formula	case	theory	remark	segregation energy relative to the equivalent site in bulk NiAl (negative if bound), most stable site [eV]
symmetric Σ5 [001] tilt grain boundary on the (310) plane of CsCl-type NiAl containing W in place of Ni	1.29 solute atoms/nm²	RPBE	not checked against measurements	-1.17